Computed values

(2×1)-reconstructed Si(100) with each dimer capped by one OH and one H (OH groups all on the same side of the row), reaction Si-H* + MoCl5 → Si-MoCl4* + HCl, 1.18 nm² cell, gas at 10 Pa by transition-state theory on optB88-vdW//r2SCAN+rVV10 (remark: r2SCAN+rVV10 missed its lab check on sticking probabilities; a lower path may exist; a lower, reacted state exists; includes a surface proton's move; with estimated vibrations) => log10[k(250 °C)/s⁻¹] for the adsorbed precursor state reacting 0.2